{"formula": "Hf2 In1 N5 Sc2", "sg": "C2/m, monoclinic", "case": "neutral oxygen at an interstitial site (O_i), 30 atoms/cell", "xc": "PBEsol", "maximum host-atom displacement [Å]": 0.411}
{"formula": "Ga8 S2 Se5 Te1", "sg": "P3m1, trigonal", "case": "neutral gallium monovacancy (V_Ga) (site 5 of 8), 48-atom simulation cell, with respect to the elemental phases", "xc": "r2SCAN+D3(BJ)", "formation enthalpy [eV]": 2.6}
{"formula": "Pb4 S2 Se3 Sn1", "sg": "R-3m, rhombohedral", "xc": "SevenNet-0 (machine-learned potential)", "bulk modulus B0 [GPa]": 46}
{"formula": "As1 Na2 Rb1", "sg": "Pmmn, orthorhombic", "xc": "PET-MAD-S 1.6 (machine-learned potential)", "remark": "doubtful: it relaxed to a cell whose proportions differ from the given one's by over 8%", "formation enthalpy [eV per atom]": -0.5}
{"formula": "Sr5Si4", "case": "(010) film, about 7 Å thick, with Ca for the outermost Sr", "xc": "r2SCAN", "E_vac − EF [eV]": 3.3}
{"formula": "KLi2Sb", "case": "(010) film, about 14 Å thick (on the ordered crystal's own axes), with Na for the outermost Li", "xc": "HISS+SOC", "calculated band-gap energy [eV]": 1.0}
{"formula": "Co4 Pt3 Rh1", "sg": "C2/m, monoclinic", "xc": "WC", "remark": "doubtful: it includes the strain energy of another functional's geometry", "formation enthalpy [eV per atom]": 0.0}
{"formula": "Cl1 K2 O1 Rb1", "sg": "P4/mbm, tetragonal", "xc": "HSE06", "calculated band-gap energy [eV]": 2.1}
{"formula": "Ba2 Cd1 Sb2", "sg": "Cmc21, orthorhombic", "case": "(100) facet, 7.3 Å thick layer", "xc": "LDA", "ionisation energy [eV]": 3.7}
{"formula": "Co2 Hf1 Sc1", "sg": "P4/mmm, tetragonal", "case": "(110) facet, 4.4 Å thick layer", "xc": "PBEsol", "net magnetic moment μ [μB per atom]": 0.0}
{"formula": "S10 Sn4 Zr1", "sg": "C2/m, monoclinic", "case": "isolated sheet, N = 2 layers", "xc": "rVV10", "cleaving energy [J/m2]": 0.4}
{"formula": "Co1 Nb1 Ru3 Ti3", "sg": "Amm2, orthorhombic", "case": "neutral ruthenium monovacancy (V_Ru) (next to 2 Co, 2 Nb, 4 Ru and 6 Ti), 32-atom simulation cell, with respect to the elemental phases", "xc": "PET-OMat-S (machine-learned potential)", "formation enthalpy [eV]": 2.0}
{"formula": "rock salt TiN", "sg": "Fm-3m, cubic", "case": "palladium substitutional on titanium (Pd_Ti), 1 of 27 replaced", "xc": "PET-OMat-S (machine-learned potential)", "substitution energy E_sub [eV]": 5.9}
{"formula": "TiS2", "sg": "I41/amd", "case": "Sb substituting for Ti, 1 in 8", "xc": "PBEsol", "unit-cell parameter c [Å]": 9.748, "average of the 6 shortest interatomic distances from the doping site [Å]": 2.564, "atomic volume change ΔΩ/Ω0 [%]": 4.111}
{"formula": "Cl6 Rb2 Re1", "sg": "Fm-3m, cubic", "case": "(111) facet, 11.5 Å thick layer", "xc": "r2SCAN", "remark": "not the ground state", "γ_surf [J/m2]": 0.1}
{"formula": "F4 K2 O2 Ru1", "sg": "C2/m, monoclinic", "case": "neutral potassium monovacancy (V_K), 36-atom simulation cell, with respect to the elemental phases", "xc": "SevenNet-l3i5 (machine-learned potential)", "formation enthalpy [eV]": 4.3}
{"formula": "Ag1 Pd1 Zr4", "sg": "P4/mmm, tetragonal", "case": "neutral zirconium monovacancy (V_Zr) (13-fold site), 24-atom simulation cell, with respect to the elemental phases", "xc": "HSE06", "remark": "doubtful: it includes the strain energy of another functional's geometry", "formation enthalpy [eV]": 3.4}
{"formula": "Ca2 H6 Li1 Tc1", "sg": "Fm-3m, cubic", "case": "neutral oxygen at an interstitial site (O_i), 40-atom simulation cell, with respect to the elemental phases", "xc": "SevenNet-l3i5+D3(BJ) (machine-learned potential)", "formation enthalpy [eV]": -3.4}
{"formula": "Ge4 Ir1 Pt3 Sc2", "sg": "C222, orthorhombic", "case": "tin substitutional on germanium (Sn_Ge) (site 1 of 3), 1 of 12 replaced", "xc": "PBEsol", "substitution energy E_sub [eV]": 0.3}
{"formula": "B2 FeSi", "case": "hafnium substitutional on iron (Hf_Fe), 1 of 16 replaced", "xc": "r2SCAN", "length of lattice vector a [Å]": 2.773, "average of the 8 shortest interatomic distances from the doping site [Å]": 2.545, "atomic volume change ΔΩ/Ω0 [%]": 5.187}
{"formula": "Pd4 Zr3", "sg": "R-3, rhombohedral", "case": "platinum substitutional on palladium (Pt_Pd) (site 2 of 3), 1 of 16 replaced", "xc": "PBEsol+DMFT", "largest lasting magnetic moment of any d shell in the paramagnetic regime [μ_B]": 0.024, "instantaneous d-shell moment (maximum over sites) [μ_B]": 0.812}
{"formula": "P4 S1 Y5", "case": "film with its surfaces parallel to the (100) planes, approximately 9 Å thick, {310} in cubic notation, with lanthanum replacing the outermost yttrium", "xc": "PBEsol", "density of states within about 0.2 eV of the Fermi energy [states/eV per atom]": 0.244}
{"formula": "Hg4 Pb1 Se5", "sg": "Imm2, orthorhombic", "case": "(100) facet, 4.4 Å thick layer", "xc": "r2SCAN", "calculated minimum vertical band gap [eV]": 1.914}
{"formula": "As1 Ga2 In2 Sb3", "sg": "Pm, monoclinic", "case": "tellurium substitutional on antimony (Te_Sb) (site 3 of 3), 1 of 12 replaced", "xc": "r2SCAN", "remark": "doubtful: the moment doesn't fit the electron count, so bands are partly filled on this k-mesh", "total magnetization of the cell [μ_B]": 0.556, "maximum local spin moment [μ_B]": 0.047}